Computed values

| compound | symmetry | case | theory | remark | result |
|---|---|---|---|---|---|
| diamond cubic Si | Fd-3m | O on Si's site, charge -1, 1 unpaired electron, O relaxed off the site, like an interstitial beside a vacancy, no free-carrier scattering | r²SCAN + T-matrix and Boltzmann transport | this method missed its lab check on dopants that give free carriers; leaves out scattering by the defect's spin or reorientation | lattice thermal conductivity at room temperature for a defect concentration of 1 × 10¹⁷ cm⁻³ 164 W m⁻¹ K⁻¹; phononic thermal conductivity at room temperature with 1 × 10¹⁸ defects per cubic centimeter 158 W m⁻¹ K⁻¹; phonon thermal conductivity at room temperature and a defect density of 1 × 10¹⁹ cm⁻³ 127 W m⁻¹ K⁻¹; lattice thermal conductivity at room temperature for a defect concentration of 1 × 10²⁰ cm⁻³ 63.6 W m⁻¹ K⁻¹ |
| free pair of neutral helium and yttrium atoms | - | lowest potential curve found, separated-atom asymptote set to zero | scalar-relativistic LDA | not checked against measurements | energy relative to the separated atoms at R = 2.2 Å 0.201 eV; energy relative to the separated atoms at R = 2.4 Å 0.141 eV; energy relative to the separated atoms at R = 2.6 Å 0.100 eV; energy relative to the separated atoms at R = 2.8 Å 0.066 eV; energy relative to the separated atoms at R = 3 Å 0.039 eV; energy relative to the separated atoms at R = 3.25 Å 0.015 eV |
| antipolar orthorhombic (Pbca) Hf0.5Zr0.5O2 with Ge on 6.25% of the cation sites | - | clamped to the polar phase's (001) plane at 0% biaxial strain, in its own lowest orientation, one quasi-random Hf15Zr15Ge2O64 cell | r²SCAN+rVV10 | - | crystal volume per cation-sublattice site 33.02 Å^3; (σxx + σyy)/2 with z along the plane normal, tensile positive 1.6 GPa |
| O substituting for Te in free-standing monolayer 2H-WTe2 | - | - | dielectric-dependent range-separated hybrid r²SCAN | the defect holds the carrier little better than the perfect sheet does; a charge is only barely stable; such values missed their lab check | E(-/0) - E_VBM 1.85 eV; E_CBM - E(-/0) 0.05 eV; ε(0/-1) vs. vacuum -3.35 eV |